Simulation summary

At the r2SCAN+rVV10 level, the reaction Si-CH3 + HF → Si-F + CH4 of one molecule with one Si-CH3 bond in hydrogenated amorphous silicon carbonitride (SiCN:H) with 39% H (modelled as Si36N22C28H54) (at one 1.87 Å bond picked as typical, with the attacked Si bonded to 2 N and 2 C, and the leaving C to 3 H and 1 Si at angles of 107°, 111° and 115° to the bond, at the transition state) (remark: the glass is a bond-switching model) shows a Bader effective charge of the Si being attacked of 2.90 e, a partial charge (Bader) on the leaving C of -0.61 e, a Bader charge of the fluorine from the molecule of -0.79 e and a QTAIM charge of the transferred H atom of 0.45 e.

According to rev-vdW-DF2, OH adsorbed on Si-terminated t-WSi2(112) has a Bader charge on the adsorbate (net) of -0.81 e, a ΔΦ_ads at an area of 1.24 nm² per adsorbate of -0.05 eV and a highest adsorbate normal-mode frequency (harmonic approximation) of 3677 cm^-1.

According to transition-state theory on r2SCAN+rVV10, tricarbonyl(trimethylenemethane)ruthenium adsorbed on a full inhibitor layer of butyl(dimethylamino)dimethylsilane (bound by SiMe2(nBu)(NMe2) + H* → SiC6H15* + C2H7N; 2.1 per nm²), less one molecule per cell, on amorphous SiO2 with 4.1 OH per nm² (1.45 nm² cell, gas at 10 Pa) (remark: not checked against measurements; one patch of a glass that a learned potential made; the slab has a lower form; with estimated vibrations) has a log10 of the equilibrium fractional coverage by the intact molecule at 250 °C, ignoring reactions of -7.9.

According to CCSD(T)//ωB97X-D3(BJ), the gas-phase dissociative electron attachment e⁻ + SMe → CH3 + S⁻ (parent molecule: methanethiyl radical) (remark: not checked against measurements) has a thermochemical onset at 0 K of 0.99 eV.

According to HSE06 ΔSCF on r2SCAN+rVV10 geometries, a C atom (bonded to 3 H and C) of intact adsorbed EtOH on a-Al2O3 with F coverage of 7.2 nm⁻² (coverage 0.90 per nm²) (remark: not checked against measurements; one small patch, and a learned potential made the glass; the surface is metastable, as it has a lower form) has a core-level C 1s binding-energy shift (relative to C bonded to 3 H and C in gaseous EtOH) of 0.88 eV.

At the transition-state theory on rev-vdW-DF2//r2SCAN+rVV10 level, the reaction ZnEt2 → ZnC2H5* + C2H5* (ZnEt2 = diethylzinc) on bare (110) face of molybdenum (1.12 nm² cell, gas at 10 Pa) (remark: this method missed its lab check on sticking probabilities; from a constrained structure, not a true saddle; with estimated vibrations) shows a log10 of the surface reaction rate constant relative to the adsorbed state, k in s⁻¹, T = 250 °C of -6.2.

At the harmonic transition-state theory on optB88-vdW//rev-vdW-DF2 level, *CO2 → *CO + *O on Mo5Si3(110) (Si-terminated) (remark: the same calculation in rev-vdW-DF2 missed its lab check on barriers) shows a log10 k_fwd (s⁻¹) at 200 °C of 8.7, a log10 k_fwd (s⁻¹) at 300 °C of 9.6, a log10 k_fwd (s⁻¹) at 400 °C of 10.2, a log10 of the backward rate constant in site⁻¹ s⁻¹ at 300 °C and unit coverages of -4.0 and a log10 of the reactive sticking probability at 300 °C of -1.0.

At the rev-vdW-DF2 level, HCHO(ads) → HCO(ads) + H(ads) on the Pt(111) surface (remark: not checked against measurements) shows a reaction energy at infinite separation of the adsorbed species of -0.70 eV.

According to harmonic transition-state theory on RPBE//rev-vdW-DF2, CH_ads + O_ads → OH_ads + C_ads on the (0001) surface of cobalt has a 200 °C forward rate constant per site at unit coverages, log10(k/s⁻¹) of -4.0, a 300 °C forward rate constant per site at unit coverages, log10(k/s⁻¹) of -1.0, a 400 °C forward rate constant per site at unit coverages, log10(k/s⁻¹) of 1.2 and a log10 of the backward rate constant in site⁻¹ s⁻¹ at 300 °C and unit coverages of 5.0.

At the ωB97M-V//ωB97X-D3(BJ) level, the gas-phase dissociative ionization e⁻ + MeCHO → CH2CHO + H⁺ + 2 e⁻ (parent molecule: acetaldehyde) shows a thermochemical onset at 0 K of 17.48 eV.

At the rev-vdW-DF2//r2SCAN+rVV10 level, the reaction Ru(tmm)(CO)3 → Ru(tmm)(CO)2* + CO (Ru(tmm)(CO)3 = tricarbonyl(trimethylenemethane)ruthenium) at a full inhibitor layer of hexafluoroacetylacetone (enol) (bound by Hhfac + NH2* → C5HO2F6* + NH3; 1.7 per nm²) on a-Si3N4 surface bearing 4.3 NH2 groups and 4.3 NH groups per nm² (1.16 nm² cell) (remark: not checked against measurements; its edge-sharing tetrahedra may be unusually reactive; one patch of a glass that a learned potential made; the slab has a lower form) shows a reaction energy with the products still adsorbed, referenced to the separated reactants of 1.89 eV and a ΔE, separated reactants → separated products of 1.48 eV.

At the r2SCAN+rVV10 level, the reaction [C5H14NSi]* + RuCp2 → C5H5* + [C5H14NSi]Ru(C5H5)* (RuCp2 = bis(cyclopentadienyl)ruthenium) at a full inhibitor layer of (dimethylamino)trimethylsilane (bound by SiMe3(NMe2) → SiC5H14N* + ½ H2; 1.9 per nm²) on bare (0001) face of ruthenium (1.57 nm² cell) (remark: not checked against measurements; from a constrained structure, not a true saddle) shows an ETS relative to the separated reactants of 2.82 eV and an activation barrier relative to the adsorbed state of 3.38 eV.

At the RPBE//r2SCAN+rVV10 level, the reaction GaCl3(g) → GaCl2* + Cl* (dissociative adsorption; GaCl2 goes to the Ga atom and Cl to the As atom) at a threefold atom at the trench's edge and the dimer atom that it bears (bare Ga and bare As) on clean GaAs(001)(2×4)-β2 (2.55 nm² cell) (remark: r2SCAN+rVV10 missed its lab check on barriers; one fragment hasn't reached its own site) shows an Ea from the adsorbed state of 1.75 eV and an ETS relative to separated reactants of 1.05 eV.

According to HSE06, Pd5ZnP (space group P4/mmm) (r2SCAN structure) has a ballistic conductance per unit area across the (001) plane of 0.512 ×10¹⁵ S/m², a ballistic conductance per unit area across the (100) plane of 0.401 ×10¹⁵ S/m², a ballistic conductance per unit area across the (110) plane of 0.442 ×10¹⁵ S/m², a ballistic conductance per unit area across the (101) plane of 0.464 ×10¹⁵ S/m² and a ballistic conductance per unit area across the (111) plane of 0.470 ×10¹⁵ S/m².

At the RPBE//r2SCAN+rVV10 level, the removal of one surface atom as CCl4(g) on 4H-SiC(0001), with one H on each top Si atom, after adsorbing 4.1 HCl per nm² (0.98 nm² cell) (remark: not checked against measurements; a rebuilt layer, which a real surface needn't reach; an upper bound; on the hexagonally stacked one of this polytype's two terraces) shows a removal energy at the easiest site found, with any ligands taken from the surface of 9.66 eV.

At the rev-vdW-DF2 level, the reaction SiH* → H* + Si* on Si-terminated NiSi2(111) (remark: not checked against measurements) shows a reaction energy at infinite separation of the adsorbed species of -0.28 eV.

At the r2SCAN+rVV10 level, a ferroelectric o-phase (Pca21) Hf0.5Zr0.5O2 (001) layer between two grounded Ti-terminated TiN (111) contacts (8 cation planes thick, ordered alloy, at -2% biaxial strain, rock-salt TiN strained to fit the film, abrupt single-domain model, polarization counted from cubic fluorite) (remark: not checked against measurements) shows a polarization along the film normal for the mid-film structure at zero electric field, with respect to cubic fluorite of 56.3 μC cm⁻², an electric displacement at the centre of the film of 55.2 μC cm⁻², a strain normal to the interface at the film's mid-thickness, taking bulk with the same in-plane lattice as zero of 0.0 % and a bulk ⟨Δz⟩ (mean out-of-plane polar cation–anion offset) of 0.30 Å.

According to r²SCAN, (111) cleavage through a layer of substitutional Pd on Al sites in Al (space group Fm-3m) (3.63 Pd per nm² or 1 per 4 primitive cells of the plane, neutral cell, cut between atomic planes 2.30 Å apart) has an unrelaxed separation energy at an opening displacement of 0.25 Å of 0.170 J/m^2, an unrelaxed separation energy at an opening displacement of 0.45 Å of 0.434 J/m^2, an unrelaxed separation energy at an opening displacement of 0.65 Å of 0.711 J/m^2, an unrelaxed separation energy at an opening displacement of 0.9 Å of 1.007 J/m^2, an unrelaxed separation energy at an opening displacement of 1.4 Å of 1.404 J/m^2 and an unrelaxed separation energy at an opening displacement of 2.2 Å of 1.708 J/m^2.

According to ωB97M-V/SMD//B3LYP-D4, the reaction of the F⁻ ion with Si(SiH3)(OH)2-H (a cluster model of Si) in water that breaks the Si-H bond (3 further explicit waters, etchant at 1 mol/L, associative path) (remark: this method missed its lab check) has a ΔE‡_elec(gas) contribution to ΔG‡ (25 °C) of -72.8 kJ mol⁻¹, a solvation part of ΔG_act (continuum model, T = 25 °C) of 80.8 kJ mol⁻¹, a contribution of the zero-point energy change to the free energy of activation at 25 °C of 0.7 kJ mol⁻¹, a thermal contribution to the activation enthalpy (excluding zero-point energy) at 25 °C of -5.2 kJ mol⁻¹ and a −TΔ‡S (25 °C) of 64.8 kJ mol⁻¹.

At the HSE06 level, V_O-F_O in beta-Ga2O3 (in the lowest form on its migration path) (remark: the pair may not be bound; a rival form or path lies close; not checked against measurements) shows an algebraically smallest eigenvalue of Pij, the elastic dipole tensor, in the +3 charge state with EF at the valence-band edge (positive if the crystal expands) of 4.8 eV, an intermediate principal value of the elastic dipole tensor (positive = expansive) for charge state +3, Fermi level at the VBM of 9.8 eV and a P_max(q = +3, EF = E_VBM), largest eigenvalue of the elastic dipole tensor (positive = expansion) of 14.1 eV.

According to harmonic transition-state theory on optB88-vdW//rev-vdW-DF2, the reaction CuO(cod)* → Cu(cod)* + O* on Cu(111) (cod: 1,5-cyclooctadiene) (remark: the same calculation in rev-vdW-DF2 missed its lab check on barriers; the saddle has no imaginary mode on a rigid slab) has a log10 k_fwd (s⁻¹) at 200 °C of 11.3, a log10 k_fwd (s⁻¹) at 300 °C of 11.6, a log10 k_fwd (s⁻¹) at 400 °C of 11.7 and a log10 of the backward rate constant in site⁻¹ s⁻¹ at 300 °C and unit coverages of 13.0.

According to PBEsol + SOC + Landauer transport, F at the Σ5 (310)[001] symmetric tilt grain boundary in fcc Ir (substituting for Ir, 4.28 solute atoms per nm²) (remark: the same calculation in r2SCAN missed its lab check on pure metals' clean boundaries; the solute changed the boundary's structure; the functionals differ widely on the added resistance; may not be converged) has a solute-induced increase in specific grain boundary resistance of 0.015 fΩ m², a RA of 0.841 fΩ m², a mean electron reflection probability of 62.1 % and a Landauer conductance per unit cross-sectional area of 0.7385 ×10¹⁵ S/m².

At the r2SCAN+rVV10 level, Cr adatom on a free-standing 1H-WS2 monolayer with a V_S2 column vacancy (top and bottom S of the same column missing) (at the transition state for passing through) (remark: the spin state depends on the k-mesh) shows a Hirshfeld magnetic moment of Cr of 0.08 μB and a total magnetization of 0 μB.

At the r2SCAN on r2SCAN+rVV10 geometries level, one He atom in fluorosilicate glass (SiOF) with 7% F (modelled as Si36F8O68) (at one cell's bottleneck, in a ring of 11 Si and 11 O atoms, centred 2.21 Å from the nearest atom of the undisturbed glass, closest contact He to O 2.42 Å) (remark: not checked against measurements; the glass is a bond-switching model) shows a permeation barrier (highest point on the lowest-barrier path through the glass, relative to the free gas) of 0.19 eV and a diffusion activation energy ED (maximum along the most favourable pathway through the glass, measured from the most stable site) of 0.20 eV.

At the LDA level, wurtzite GaN co-doped with Ca (25% of cation sites) and Ti (25% of cation sites) (stress-free, one quasi-random Ga24Ca12Ti12N48 cell, single domain) (remark: not checked against measurements) shows a piezoelectric tensor component e33 of 1.65 C/m², a piezoelectric tensor component e31 of -0.51 C/m², a piezoelectric tensor component e15 of -0.29 C/m² and an e31,f of -1.53 C/m².

At the r2SCAN+rVV10 + SOC level, V_Se point defect in a suspended 2H-MoSe2 monolayer (remark: such values missed their lab check) shows a (0/-1) defect level above the top of the valence band of 1.23 eV, a (0/-1) defect level below the bottom of the conduction band of 0.23 eV and a defect level ε(0/-1) with respect to the vacuum level of -4.25 eV.

According to LDA on r2SCAN+rVV10 geometries, Gd substituting for Zr at the 180° domain wall on (010) in ferroelectric orthorhombic (Pca2_1) ZrO2 (with the tetragonal pattern kept and the polar layers in register, charge -1, defect at (0, 0, 0) of the non-polar parent's cell, one defect per 54 Å² of wall) (remark: not checked against measurements; the wall slides freely from some places; uncorrected for its images' field, which can attract the wall) has an energy of attraction between the defect and the domain wall (negative if they repel) of 0.236 eV.

According to r2SCAN ΔSCF, an In atom (neighbours O at 2.07, 2.07, 2.11, 2.28, 2.39 and 2.48 Å; nearest metal Zn at 3.10 Å) in amorphous InGaZnO4 with a low mass density of 5.53 g cm⁻³ (defect-free, quenched sample 8) (remark: not checked against measurements; a learned potential made the glass) has an In 3d core-level shift (CLS) from the mean In binding energy in the pristine film of -0.18 eV.

At the DD-RSH-CAM level, the Ir_B defect in hexagonal BN (remark: spin-orbit coupling matters here, and is left out; less sure for a partly filled d or f shell) shows a (-1/-2) defect level above the top of the valence band of 5.39 eV, a (-1/-2) defect level below the bottom of the conduction band of 1.34 eV, a (-2/-3) defect level above the top of the valence band of 5.95 eV and a (-2/-3) defect level below the bottom of the conduction band of 0.78 eV.

At the PBE0-D3(BJ)//ωB97X-D3(BJ) level, gaseous FeH(CO)3⁻ (triplet, anion of: tricarbonylhydridoiron) (remark: the singlet is spin-contaminated, so the true gap may differ much; a ground state's spin is unsure) shows a ΔE_elec(singlet − triplet) of 0.25 eV.

According to r²SCAN, a Ga atom (bonded to 6 O; 3.69 Å from the defect) at interstitial H (charge -1; as a hydroxyl; nearest metals Ga at 2.4 Å, Ga at 2.5 Å, Ga at 2.5 Å, Ga at 2.8 Å and In at 2.9 Å) in amorphous indium gallium oxide with an atomic In:Ga ratio of 1:1 (remark: not checked against measurements; a learned potential made the glass; it may ionize in a larger cell; metals trap two of the electrons, and in HSE06 such forms are almost never as stable as charge +1; includes a lasting rearrangement of the glass; without the cell's charged background, about 0.2 eV higher per unit of positive charge; with the core hole its sign may differ) has a Ga 1s BE shift (initial state only) vs. mean Ga BE of the defect-free film of -0.22 eV and a defect-induced initial-state shift in the Ga 1s binding energy of the same atom of -0.14 eV.

According to RPBE on r2SCAN geometries, La_Rh at the (111) CTB in Rh (space group Fm-3m) (remark: not checked against measurements) has a segregation energy at the site closest to the fault plane (negative = bound) of -0.035 eV and a segregation energy at the lowest-energy site near the fault (negative = bound) of -0.131 eV.